Simulation summary

According to HSE06 hybrid DFT, N on O's site with added H near the interface of amorphous SiO2 on β-Ga2O3(-201) (3.1 Å into the β-Ga2O3 from interface 1) (remark: one site in one model; not checked against measurements) has a passivation reaction energy (negative if exothermic) exchanging atoms with H2 molecules (Fermi level at mid-gap of β-Ga2O3) of -1.62 eV.
According to r2SCAN+rVV10, Co_3 supported on α-cristobalite SiO2(101) at a surface NH2 coverage of 4.9 nm⁻² (lowest form found, unreacted with the surface) (remark: this method missed its lab check; may include a change of the surface itself; the surface is metastable, as it has a lower form; the flat form isn't level) has a binding energy per atom against isolated adatoms (positive if bound) of 0.61 eV and a binding energy per atom against free atoms (positive if bound) of 2.13 eV.
At the HSE06 at r2SCAN's lattice level, vanadium at the silicon position complexed with a silicon antisite on the carbon site in 4H-carborundum (P63mc, No. 186) (4H polytype, charge +3, Cs symmetry, local vibrational mode: the 3rd highest of 4, mostly of atoms other than the defect's Si, in a phonon gap) (remark: its lab check passed, but had no case like this) shows a harmonic wavenumber of 701 cm-1.
According to r2SCAN meta-GGA, B on Be's site next to interstitial H in wurtzite BeO (P63mc) (charge 0) has a Bader charge of Be (mean over 2 atoms 3.0 Å from the defect's centre) of 1.72 e, a Bader charge of O (one atom 3.0 Å from the defect's centre) of -1.68 e and a Bader charge of Be (mean over 2 atoms 3.8 Å from the defect's centre) of 1.72 e.
At the rev-vdW-DF2 level, the O-transfer step from adsorbed CHCCHO to the Rh(100) surface, CHCCHO* → CHCCH* + O* shows a C-O distance in the transition state (breaking bond) of 2.08 Å, a magnitude of the transition state's imaginary frequency (rigid slab) of 347 cm-1, a net Bader charge on the adsorbate in the transition state of -0.94 e and a zero-point correction to the forward barrier of -0.07 eV.
At the rev-vdW-DF2 level, an ordered monolayer of the alcohol C8H18O (R-OH → RO* + H*, R = octyl, H* on a surface anion) on bare MgO(100) surface (3.25 molecules per nm², 2 per cell) (remark: this kind of calculation missed its lab check; protons moved, so the layer isn't quite the equation's product) shows a monolayer thickness (from the uncoated surface's top atom to the molecules', not counting H) of 7.8 Å.
At the HSE06 ΔSCF on r2SCAN+rVV10 geometries level, an N atom (bonded to 2 C and Sn; one of 2 alike) of intact adsorbed Sn(NMe2)4 on bare GaAs(110) (coverage 0.74 per nm²) (remark: its lab check passed, but had no case like this; partly dissociated, with a bond stretched by over 18%) shows a core-level N 1s binding energy (from the vacuum level of the adsorbate-free surface, calibrated to one measured line) of 402.49 eV.
At the DD-PBE0 on HSE06 geometries level, interstitial Au in α-Al2O3 (R-3c) (charge 0, spin 1/2, about C1 symmetry, nucleus: Au with 3 O at 2.13 to 2.23 Å and 4 Al at 2.28 to 2.41 Å, part of the defect and with the most spin) (remark: transition-metal guests' couplings missed their lab check; this charge is never the stable one) shows an isotropic ¹⁹⁷Au hyperfine coupling a of 1886 MHz and an axial ¹⁹⁷Au hyperfine coupling b (A∥ = a + 2b) of 2.73 MHz.
At the PW6B95-D3(BJ)//ωB97X-D3(BJ) level, the product complex of the gas-phase ligand exchange WO2Cl2 + Al(N(CH3)2)3 → WO2(N(CH3)2)Cl + Al(N(CH3)2)2Cl (singlet) (remark: not checked against measurements) shows an enthalpy at 298 K relative to the separated reactants of -249.6 kJ/mol.
According to r2SCAN meta-GGA, Ti on La's site in hexagonal La2O3 (P-3m1) (net spin 0 μB at charge +1 and 1 μB at charge 0) has a mass-weighted displacement ΔQ between the charge states (+1/0) of 2.50 amu^½ Å and a largest displacement of an atom between the charge states (+1/0) of 0.14 Å.
At the rev-vdW-DF2 level, the reaction ScI2* + H* → ScI* + HI* on Sc/Si-terminated ScSi(010) (axes c < a < b) (remark: this method puts whole depositions too far uphill) shows a reaction energy (each species adsorbed separately) of 3.03 eV.
According to PBEsol ΔSCF on r2SCAN+rVV10 geometries, a Cl atom (bonded to Mo, and to Hf of the surface; accepting an H bond from N) of intact adsorbed MoO2Cl2 on aminated (001) surface of monoclinic HfO2 with 3.8 bridging NH2 and 3.8 bridging OH groups per nm² (coverage 0.95 per nm²) (remark: its lab check passed, but had no case like this; the surface is metastable, as it has a lower form) has a core-level Cl 2p3/2 binding energy (from the vacuum level of the adsorbate-free surface, calibrated to one measured line) of 202.82 eV.
At the DD-PBE0 on HSE06 geometries level, lithium at the gallium position complexed with iron at the gallium position (Li_{Ga}–Fe_{Ga}) in monoclinic gallium sesquioxide (charge 0, spin 5/2, on the Ga site with 4 O at a mean 1.84 Å and the Ga site with 6 O at a mean 2.00 Å, about C1 symmetry, nucleus: O with 1 Li at 2.00 Å and 2 Ga at 2.01 to 2.02 Å, 4.3 Å from the atom with the most spin) shows an isotropic ¹⁷O hyperfine coupling a of -9.96 MHz, an axial ¹⁷O hyperfine coupling b (A∥ = a + 2b) of -27.2 MHz, a quadrupole coupling eQVzz/h of ¹⁷O of -14.9 MHz and a net spin on the atom (in its Voronoi cell) of 0.930 electrons.
At the ωB97X-D3(BJ) level, the product complex of the gas-phase ligand exchange WOCl4 + Ga(CH3)3 → WO(CH3)Cl3 + Ga(CH3)2Cl (singlet) shows a W-Cl distance (bond that the reaction breaks) of 2.67 Å, a W-Cl Mayer bond order (bond that the reaction breaks) of 0.47, a Ga-C distance (bond that the reaction breaks) of 3.81 Å, a Ga-C Mayer bond order (bond that the reaction breaks) of 0.00, a W-C distance (bond that the reaction forms) of 2.14 Å and a W-C Mayer bond order (bond that the reaction forms) of 1.08.
At the r2SCAN on r2SCAN+rVV10 geometries level, a (001)-cut slab of alpha-PbO2-type GeO2 (Pbcn) with 6 cationic layers and vacuum on both sides (indexed on a 4.3 × 5.3 × 4.8 Å cell, 2×1 cell, with 5 H2O taken up on each face per 46 Å² cell) (remark: not checked against measurements; some molecules are loosely bound and turn easily; sensitive to the arrangement of H) shows a magnitude of the difference between its faces' vacuum levels of 0.00 eV.
According to HSE06-D3(BJ)//r2SCAN+rVV10 with a ωB97M-V cluster correction, the etch step (*N)2(*NH)SiCl + HF(g) + HF(g) → (*N)(*NH)SiClF + *NH + HF(g) (HF breaking the Si-N back bond (to *N), with a second HF as the proton's relay) on Cl/NH-terminated β-Si3N4(0001) (6.0 Cl/nm², 6.0 NH/nm²) (1.50 nm² cell) (remark: not checked against measurements) has a co-adsorption energy of both molecules before reaction (negative if bound) of -0.51 eV, a reaction energy (from the separated reactants to the separated products) of 0.39 eV and a reaction energy (from the separated reactants to the adsorbed products, before desorption) of 0.18 eV.